Calculated properties

Q: What does scalar-relativistic r2SCAN give for an isolated pair of neutral Se and Kr atoms (lowest electronic state found, the interaction energy over the bare nuclei's repulsion) (remark: not checked against measurements)?
A: The interatomic screening function at 1.3 Å separation is 0.00350, the interatomic screening function at 1.4 Å separation is 0.00251, the interatomic screening function at 1.5 Å separation is 0.00179, the interatomic screening function at 1.6 Å separation is 0.00126, the interatomic screening function at 1.8 Å separation is 0.000622 and the interatomic screening function at 2 Å separation is 0.000318.

Task: estimate the scalar-relativistic r2SCAN result for an isolated system of one neutral krypton atom and one neutral iridium atom (lowest electronic state found, interaction energy divided by the bare nuclear Coulomb repulsion) (remark: not checked against measurements).
Answer: interatomic screening function at 0.8 Å separation 0.0118, interatomic screening function at 0.9 Å separation 0.00821 and interatomic screening function at 1 Å separation 0.00570

Task: estimate the scalar-relativistic r2SCAN result for an isolated system of one neutral krypton atom and one neutral tungsten atom (lowest electronic state found, interaction energy divided by the bare nuclear Coulomb repulsion) (remark: not checked against measurements; lacks spin-orbit coupling, which matters here).
Answer: interatomic screening function at 3 Å separation 7.54e-06 and interatomic screening function at 3.25 Å separation 1.64e-06

Q: What does scalar-relativistic r2SCAN give for an isolated system of one neutral chromium atom and one neutral platinum atom (lowest electronic state found, interaction energy divided by the bare nuclear Coulomb repulsion) (remark: not checked against measurements; lacks spin-orbit coupling, which matters here)?
A: The interatomic screening function at 1.6 Å separation is 0.000286, the interatomic screening function at 1.8 Å separation is -3.27e-05 and the interatomic screening function at 2 Å separation is -0.000173.

Task: estimate the scalar-relativistic r2SCAN result for an isolated pair of neutral Sr atoms (lowest electronic state found, the interaction energy over the bare nuclei's repulsion) (remark: not checked against measurements).
Answer: interatomic screening function at 2.2 Å separation 0.000471, interatomic screening function at 2.4 Å separation 0.000319, interatomic screening function at 2.6 Å separation 0.000230, interatomic screening function at 2.8 Å separation 0.000176, interatomic screening function at 3 Å separation 0.000133 and interatomic screening function at 3.25 Å separation 7.75e-05

Task: estimate the scalar-relativistic r2SCAN result for an isolated system of one neutral gallium atom and one neutral selenium atom (lowest electronic state found, interaction energy divided by the bare nuclear Coulomb repulsion) (remark: not checked against measurements).
Answer: interatomic screening function at 1.2 Å separation 0.00332, interatomic screening function at 1.3 Å separation 0.00222, interatomic screening function at 1.4 Å separation 0.00141, interatomic screening function at 1.5 Å separation 0.000809, interatomic screening function at 1.6 Å separation 0.000371 and interatomic screening function at 1.8 Å separation -0.000167

Task: estimate the scalar-relativistic r2SCAN result for an isolated system of one neutral bromine atom and one neutral platinum atom (lowest electronic state found, interaction energy divided by the bare nuclear Coulomb repulsion) (remark: not checked against measurements).
Answer: interatomic screening function at 0.8 Å separation 0.0118, interatomic screening function at 0.9 Å separation 0.00814 and interatomic screening function at 1 Å separation 0.00559

Task: estimate the scalar-relativistic r2SCAN result for an isolated system of one neutral lanthanum atom and one neutral platinum atom (lowest electronic state found, interaction energy divided by the bare nuclear Coulomb repulsion) (remark: not checked against measurements).
Answer: interatomic screening function at 0.9 Å separation 0.00753, interatomic screening function at 1 Å separation 0.00513 and interatomic screening function at 1.1 Å separation 0.00346

Task: estimate the scalar-relativistic r2SCAN result for an isolated pair of neutral B and Cu atoms (lowest electronic state found, the interaction energy over the bare nuclei's repulsion) (remark: not checked against measurements).
Answer: interatomic screening function at 1.4 Å separation 9.42e-05, interatomic screening function at 1.5 Å separation -0.000897 and interatomic screening function at 1.6 Å separation -0.00160

Q: What does scalar-relativistic r2SCAN give for an isolated system of one neutral indium atom and one neutral tellurium atom (lowest electronic state found, interaction energy divided by the bare nuclear Coulomb repulsion) (remark: not checked against measurements)?
A: The interatomic screening function at 1.4 Å separation is 0.00193, the interatomic screening function at 1.5 Å separation is 0.00135, the interatomic screening function at 1.6 Å separation is 0.000922, the interatomic screening function at 1.8 Å separation is 0.000377, the interatomic screening function at 2 Å separation is 7.53e-05 and the interatomic screening function at 2.2 Å separation is -8.57e-05.

Q: What does scalar-relativistic r2SCAN give for an isolated system of one neutral iron atom and one neutral tin atom (lowest electronic state found, interaction energy divided by the bare nuclear Coulomb repulsion) (remark: not checked against measurements)?
A: The interatomic screening function at 2.2 Å separation is -0.000211.

Q: What does scalar-relativistic r2SCAN give for an isolated system of one neutral phosphorus atom and one neutral manganese atom (lowest electronic state found, interaction energy divided by the bare nuclear Coulomb repulsion) (remark: not checked against measurements)?
A: The interatomic screening function at 1.8 Å separation is -0.000336 and the interatomic screening function at 2 Å separation is -0.000727.